crystal, symmetry, method, result
Ba6AsTe2Cl3, C2/m, r²SCAN+rVV10, resistivity times mean free path along worst axis 35.9 ×10⁻¹⁶ Ω m²
RhPdSb, No. 129, r2SCAN meta-GGA, resistivity times mean free path along worst axis 41.9 ×10⁻¹⁶ Ω m²
Au6Bi5, No. 65, r2SCAN meta-GGA, resistivity times mean free path along worst axis 18.0 ×10⁻¹⁶ Ω m²
SrMgAu2Sn, No. 119, r2SCAN meta-GGA, resistivity times mean free path along worst axis 16.8 ×10⁻¹⁶ Ω m²
Zr2Pd9Cu, P4/mmm, r2SCAN meta-GGA, resistivity times mean free path along worst axis 40.7 ×10⁻¹⁶ Ω m²
LaMnAgSi2, No. 119, r2SCAN meta-GGA, resistivity times mean free path along worst axis 25.2 ×10⁻¹⁶ Ω m²; spin polarisation of current 46 %
La4OsPtBr2, No. 10, r²SCAN+rVV10, resistivity times mean free path along worst axis 221 ×10⁻¹⁶ Ω m²
Ti2GaGe, No. 11, r2SCAN meta-GGA, resistivity times mean free path along worst axis 28.7 ×10⁻¹⁶ Ω m²